MnCd2NaBr8 (P2/m, no. 10) by r²SCAN+U+rVV10 → mean electron effective mass 16.00 m_e
TiNa2Cl4 (Pbam, no. 55) by r²SCAN+U → mean electron effective mass 27.00 m_e
Na2MnFe2(PO4)3 (C2/c) by r²SCAN+U → mean electron effective mass 13.00 m_e
K3RbCs2Br6 (C2/m, no. 12) by r²SCAN+rVV10 → mean electron effective mass 0.39 m_e
C12H6F4 (P-1, no. 2) by r²SCAN+rVV10 → mean electron effective mass 2.00 m_e
K2AgBr4 (P4/mmm) by r²SCAN+rVV10 → mean electron effective mass 1.40 m_e
C3H6KO7P (P212121, no. 19) by r²SCAN+rVV10 → mean electron effective mass 26.00 m_e
Mn3Na6Br14 (P3, no. 143) by r²SCAN+U+rVV10 → mean electron effective mass 42.00 m_e
HfTl2Cl4F2 (C2/m, no. 12) by r²SCAN+rVV10 → mean electron effective mass 1.50 m_e
AuBiCl6 (P-1, no. 2) by r²SCAN+rVV10 → mean electron effective mass 4.50 m_e
Ho2SmPmN4 (P2/m, no. 10) by r2SCAN → mean electron effective mass 0.16 m_e
RbPbPaO5 (C2/c) by r2SCAN → mean electron effective mass 0.99 m_e
CuAgBaF6 (P312, no. 149) by r2SCAN → mean electron effective mass 4.90 m_e
C4H8Br2CdO4Pb2 (P-1, no. 2) by r²SCAN+rVV10 → mean electron effective mass 1.70 m_e
Pu2UNa2S6 (C2/m, no. 12) by r²SCAN+rVV10 → mean electron effective mass 8.20 m_e
AgYSr2S4 (P2/m, no. 10) by r2SCAN → mean electron effective mass 0.51 m_e
C6H12PON3 (R3m, no. 160) by r²SCAN+rVV10 → mean electron effective mass 1.10 m_e
Cu2Er2O5 (Pna21, no. 33) by r2SCAN → mean electron effective mass 9.60 m_e
SnLi2KF8 (P-1, no. 2) by r2SCAN → mean electron effective mass 8.00 m_e
LiCdTeI (R3m) by r²SCAN+rVV10 → mean electron effective mass 0.17 m_e
Na2BiAcF8 (Pmmm) by r2SCAN → mean electron effective mass 0.99 m_e
Ca4LuO10B3 (Cm, no. 8) by r2SCAN → mean electron effective mass 0.63 m_e
Tl2ScInO6 (R3) by r2SCAN → mean electron effective mass 0.27 m_e
PtPb2Br8 (C2/m, no. 12) by r²SCAN+rVV10 → mean electron effective mass 1.30 m_e